near-interfacial V_O defect containing 2 added F atoms, m-HfO$_2$(001) on a-SiO$_2$, m-HfO$_2$ side of interface 1, defect-interface separation 5.9 Å
functional: TASK
remark: one site in one model; shallow levels aren't counted; its depth differs with its charge
favoured charge state with the Fermi level at the valence band edge of monoclinic HfO$_2$: 2 e
equilibrium charge state q for E$_F$ at the monoclinic HfO$_2$ CBM: -2 e